DFT results

Crystal & System & Functional & Remark & Segregation energy from the same defect in bulk IrAl (negative if bound) [eV] \\
\hline
diffusion of the interstitial H along the coincidence interface of IrAl(110) with Ta-terminated WC-type TaN(0001) & matched at 9:16 surface cells, rotated by 5.9°, TaN strained by -0.4% and -4.2% & RPBE & the same calculation in r2SCAN missed its lab check; an idealized interface & -1.42 \\
diffusion of the pair of substitutional S and a vacancy on Al sites along the Σ5 (310)[001] symmetric tilt grain boundary in CsCl-type IrAl & - & r2SCAN & not checked against measurements & -2.22 \\